Simulation summary

compound & symmetry & case & method & remark & result \\
\hline
Bi2Te3-type indium(III) telluride & R$\bar{3}$m, rhombohedral & point defect Ta$_\text{In}$, dopant: Ta, 25% & LDA (VWN) & - & DOS near E$_F$ (about ±0.4 eV) 0.544 states/eV per atom \\
lutetium scandium aluminum oxide (Lu$_2$ScAlO$_6$) & R3, rhombohedral & neutral point defect v$_\text{Lu}$ (site 1 of 2), 40-atom host supercell & r²SCAN & - & net spin magnetisation per cell 3 Bohr magnetons; largest on-site spin moment 0.344 Bohr magnetons \\
YMgZn11 & P1 & close pair & r²SCAN & - & minimum distance between the two magnesium atoms 2.803 angstrom \\
L12 Ni3Sn & Pm-3m & V substituting for Ni, 1 in 24 & GGA-PBEsol & - & DOS near E$_F$ (about ±0.4 eV) 0.736 states/eV per atom; DOS spin polarization near E$_F$ 2.23 %; net spin magnetisation per cell 2.122 Bohr magnetons; largest on-site spin moment 0.994 Bohr magnetons \\
intermetallic FeCuPd$_8$Pt & Cm, monoclinic & - & MACE-MPA-0 (machine-learned potential) & - & average volume per atom 14.9 Å³ per atom \\
aluminum niobate (AlNbO$_4$) & P2/c, monoclinic & - & GGA-PBEsol & without LO-TO splitting & highest phonon wavenumber at q = 0 (without LO–TO splitting) 828 1/cm \\
intermetallic Zr$_5$Mo & P4/mmm, tetragonal & (101) surface plane, slab thickness = 9.5 Å & LDA & - & work function Φ 3.60 eV \\
Cd2Ir2AlSn3 & Cm & - & r²SCAN & - & average volume per atom 20.1 Å³ per atom \\
intermetallic Pd$_2$In & C2/m, monoclinic & (110) surface plane, slab thickness = 11.1 Å & BEEF-vdW & doubtful: it includes the strain energy of another functional's geometry & surface energy 1.24 J/m² \\
titanium copper germanide (TiCu$_2$Ge) & P4/mmm, tetragonal & point defect Si$_\text{Ge}$, dopant: Si, 12.5% & HSE & - & DOS near E$_F$ (about ±0.4 eV) 0.305 states/eV per atom \\
intermetallic SrYGa$_4$ & I$\bar{4}$m2, tetragonal & (100) surface plane, slab thickness = 4.2 Å & HSE & - & computed band gap 0.00 eV \\
manganese(II) nitride (Mn$_3$N$_2$) & P4/mmm, tetragonal & point defect Cu$_\text{Mn}$ (5-fold site), 1 out of 24 & HSE & - & net spin magnetisation per cell 4.885 Bohr magnetons; largest on-site spin moment 3.856 Bohr magnetons \\
intermetallic Hf$_5$TaRu$_6$ & Immm, orthorhombic & (001) surface plane, slab thickness = 6.8 Å & PET-MAD-S 1.6 (machine-learned potential) & - & surface energy 2.46 J/m² \\
zirconium niobium nitride (ZrNb$_5$N$_6$) & R32, rhombohedral & neutral point defect v$_\text{Nb}$ (site 2 of 2), 48-atom supercell, referenced to the pure elements & GGA-PBEsol & - & formation enthalpy 1.96 eV \\
intermetallic TaW$_6$ & R$\bar{3}$, rhombohedral & (10$\bar{1}$0) surface plane, slab thickness = 3.4 Å & GGA-PBEsol & - & surface energy 3.68 J/m² \\
sodium palladium oxide (Na$_2$PdO$_3$) & C2/m, monoclinic & point defect Ca$_\text{Na}$ (site 2 of 3), 1 out of 12 & AM05 & doubtful: it includes the strain energy of another functional's geometry & ΔE$_{sub}$ -2.58 eV \\
Y2CoZn & P4/mmm & (110) surface, 7.2 Å film & BLYP & doubtful & DOS near E$_F$ (about ±0.2 eV) 0.963 states/eV per atom \\
Hf5TaC6 & C2/m & (010) surface, 14.6 Å film & GGA-PBEsol & - & surface energy 3.80 J/m² \\
SrPtCuZn & R3m & neutral Sr interstitial, 32-atom cell & r2SCAN+SOC & - & DOS near E$_F$ (about ±0.4 eV) 0.374 states/eV per atom \\
Al$_3$BGa$_2$N$_6$ & R3, rhombohedral & point defect Fe$_\text{Ga}$ (site 2 of 2), 1 out of 8 & PBEsol+SOC & - & net spin magnetisation per cell 4.997 Bohr magnetons; largest on-site spin moment 3.676 Bohr magnetons; highest atom-resolved orbital moment m$_L$ in absolute value 0.024 Bohr magnetons \\
manganese zirconium tungsten oxide (Mn$_2$ZrWO$_8$) & Cmmm, orthorhombic & (010) surface plane, slab thickness = 10.5 Å & MACE-MPA-0 (machine-learned potential) & not the ground state & surface energy 0.17 J/m² \\
ScPdGa & P-6m2 & neutral Sc-on-Ga antisite, 36-atom cell & HSE & - & DOS near E$_F$ (about ±0.4 eV) 0.421 states/eV per atom \\
intermetallic Ca$_5$Au$_2$Sn & Fmmm, orthorhombic & - & GGA-PBEsol & - & DOS near E$_F$ (about ±0.4 eV) 0.676 states/eV per atom \\
intermetallic Au$_5$Ag$_4$Zn & P4/mmm, tetragonal & - & GGA-PBEsol & without LO-TO splitting & highest phonon wavenumber at q = 0 (without LO–TO splitting) 180 1/cm \\
ClNaO$_2$ & C2/c, monoclinic & (110) surface plane, slab thickness = 12.9 Å & HSE & - & mean nearest-neighbor separation 1.766 angstrom; height difference between the highest and lowest nuclei in the film 11.92 angstrom; shortest nearest-neighbor distance 1.552 angstrom \\
intermetallic CoSn$_4$ & I4$_1$/acd, tetragonal & (001) surface plane, slab thickness = 5.8 Å & r²SCAN & - & mean nearest-neighbor separation 2.650 angstrom; height difference between the highest and lowest nuclei in the film 2.748 angstrom; shortest nearest-neighbor distance 2.650 angstrom \\
tin tungsten molybdenum sulfide (SnWMoS$_6$) & Cm, monoclinic & - & HSE06+D3 & - & average volume per atom 19.7 Å³ per atom \\
AlB$_2$N$_3$ & P6$_3$mc, hexagonal & point defect Si$_\text{Al}$, dopant: Si, 12.5% & GGA-PBEsol & - & net spin magnetisation per cell 1 Bohr magnetons; largest on-site spin moment 0.042 Bohr magnetons \\
HfZrAg & I4mm & (100) surface, 8.0 Å film & LDA & - & DOS near E$_F$ (about ±0.2 eV) 1.110 states/eV per atom \\
hafnium aluminum silicide (Hf$_2$AlSi$_2$) & Immm, orthorhombic & - & GGA-PBEsol & - & bulk elastic modulus 147 GPa \\
calcium iridium oxide (Ca$_4$IrO$_6$) & R$\bar{3}$c, rhombohedral & point defect Sb$_\text{Ir}$, 1 out of 4 & optB88-vdW & doubtful: it includes the strain energy of another functional's geometry & ΔE$_{sub}$ -0.75 eV \\
AgCuZn2 & I-4m2 & neutral Zn vacancy (site 2 of 2), 36-atom cell & r²SCAN & - & DOS near E$_F$ (about ±0.4 eV) 0.241 states/eV per atom \\